Simulation summary

According to HSE06 on r2SCAN geometries, an In atom (neighbours O at 2.05, 2.13, 2.14, 2.20, 2.24 and 2.64 Å; nearest metal Ga at 2.82 Å; 4.5 Å from the defect) at an O vacancy (charge +1; the missing O was bonded to 1 Ga and 2 Zn; nearest metals Ga at 1.5 Å, Zn at 2.0 Å, Zn at 2.0 Å, Ga at 2.9 Å and Ga at 3.0 Å) in amorphous InGaZnO4 (cooled at 3 K/ps) (remark: not checked against measurements; a learned potential made the glass; this method's Ga and In couplings were 30 to 70% too small in two measured radicals; the isotropic part lacks core polarization; this form is never the stable one in HSE06) has an isotropic ¹¹⁵In hyperfine coupling of 61.4 MHz, a principal ¹¹⁵In hyperfine value (smallest in size) of 59.5 MHz, a principal ¹¹⁵In hyperfine value (middle in size) of 59.6 MHz and a principal ¹¹⁵In hyperfine value (largest in size) of 65.0 MHz.
At the HSE06 on r2SCAN geometries level, an In atom (neighbours O at 2.11, 2.13, 2.14, 2.21 and 2.27 Å; nearest metal Ga at 3.29 Å; 4.88 Å from the defect) at an O vacancy (charge +1; the missing O was bonded to 4 In; nearest metals In at 1.9 Å, In at 2.3 Å, In at 2.5 Å, In at 2.7 Å and In at 3.6 Å) in a-InGaZnO (In:Ga:Zn = 2:1:1) (remark: not checked against measurements; a learned potential made the glass; this method's Ga and In couplings were 30 to 70% too small in two measured radicals; the isotropic part lacks core polarization; this form is never the stable one in HSE06) shows an isotropic ¹¹⁵In hyperfine coupling of 67.6 MHz, a principal ¹¹⁵In hyperfine value (smallest in size) of 65.9 MHz, a principal ¹¹⁵In hyperfine value (middle in size) of 66.0 MHz and a principal ¹¹⁵In hyperfine value (largest in size) of 71.0 MHz.
At the HSE06 on r2SCAN geometries level, an In atom (neighbours O at 2.09, 2.09, 2.28 and 2.34 Å; nearest metal Zn at 3.00 Å; 1.6 Å from the defect) with the most spin in its sphere at an O vacancy holding one H (charge 0; as H on metal; the missing O was bonded to 1 In and 2 Zn; nearest metals In at 1.6 Å, Zn at 2.2 Å, Zn at 2.4 Å, Zn at 3.1 Å and Ga at 3.4 Å) in a-InGaZnO (In:Ga:Zn = 1:1:2) (remark: not checked against measurements; a learned potential made the glass; it may ionize in a larger cell; this method's Ga and In couplings were 30 to 70% too small in two measured radicals; the isotropic part lacks core polarization; this form is never the stable one in HSE06) shows an isotropic ¹¹⁵In hyperfine coupling of 3608 MHz, a principal ¹¹⁵In hyperfine value (smallest in size) of 3527 MHz, a principal ¹¹⁵In hyperfine value (middle in size) of 3533 MHz and a principal ¹¹⁵In hyperfine value (largest in size) of 3765 MHz.
According to r2SCAN, an In atom (neighbours O at 2.16, 2.18, 2.18, 2.18 and 2.22 Å; nearest metal Zn at 3.05 Å; 1.96 Å from the defect) with the most spin in its sphere at an O vacancy (charge +1; the missing O was bonded to 2 In and 1 Zn; nearest metals In at 2.0 Å, In at 2.1 Å, Zn at 2.3 Å, Zn at 2.9 Å and Ga at 3.6 Å) in a-InGaZnO (In:Ga:Zn = 2:1:2) (remark: not checked against measurements; a learned potential made the glass; it may ionize in a larger cell; this method's Ga and In couplings were 30 to 70% too small in two measured radicals; the isotropic part lacks core polarization; this form is never the stable one in HSE06) has an isotropic ¹¹⁵In hyperfine coupling of 1791 MHz, a principal ¹¹⁵In hyperfine value (smallest in size) of 1742 MHz, a principal ¹¹⁵In hyperfine value (middle in size) of 1744 MHz and a principal ¹¹⁵In hyperfine value (largest in size) of 1886 MHz.